First-principles data

Compound, Symmetry, System, Functional, Remark, Result
alpha-quartz germania, #152, "Ni interstitial migration, path: the lowest for long-range travel along one line, charge +2", hybrid DFT (HSE06), a rival form or path lies close; the supercell may bias an open shell's anisotropy; not checked against measurements, "biaxial strain sensitivity of the activation energy for migration, (001) plane, tension positive -30 meV/%; smallest signed change in migration barrier per unit tensile strain over all orientations, uniaxial stress along [100] -23 meV/%; maximum strain derivative of the migration barrier over orientations, uniaxial stress along [100] (tensile strain positive) 13 meV/%"
rutile tin dioxide, #136, "Ru interstitial migration, path: the lowest for long-range travel, charge +2", hybrid DFT (HSE06), a change of spin could lower the barrier; a rival form or path lies close; the supercell may bias an open shell's anisotropy; not checked against measurements, "biaxial strain sensitivity of the activation energy for migration, (001) plane, tension positive 169 meV/%; strain derivative of the migration barrier for uniaxial stress along [100] (tensile strain positive) 35 meV/%"